Simulation summary

ordered MgBe2S1.5Se1.5 (P3m1, No. 156) by DFT (LDA) → calculated smallest direct gap 3.184 eV